{"formula": "Ni3GeS4", "sg": "Pc", "xc": "r²SCAN-L", "remark": "doubtful: it includes the strain energy of another functional's geometry", "enthalpy of formation [eV/atom]": -0.37}
{"formula": "HgMg3S3Te", "sg": "R3m", "xc": "r2SCAN", "enthalpy of formation [eV/atom]": -1.18}
{"formula": "NbTa2SiC4", "sg": "P3m1", "xc": "rSCAN", "remark": "doubtful: it includes the strain energy of another functional's geometry", "enthalpy of formation [eV/atom]": -0.07}
{"formula": "RePbF6", "sg": "R-3", "xc": "HSE06", "remark": "doubtful: it includes the strain energy of another functional's geometry", "enthalpy of formation [eV/atom]": -2.31}
{"formula": "Al6CrTa", "sg": "P4/mmm", "xc": "RPA@PBEsol", "remark": "doubtful: it includes the strain energy of another functional's geometry", "enthalpy of formation [eV/atom]": -0.24}
{"formula": "Pd3Ti3GeSi2", "sg": "Imm2", "xc": "r2SCAN", "enthalpy of formation [eV/atom]": -0.70}
{"formula": "Mo3S4Te2", "sg": "P3m1", "xc": "LDA", "remark": "doubtful: it includes the strain energy of another functional's geometry", "enthalpy of formation [eV/atom]": -0.72}
{"formula": "PbMgCs2P2", "sg": "P-4m2", "xc": "r2SCAN", "enthalpy of formation [eV/atom]": -0.42}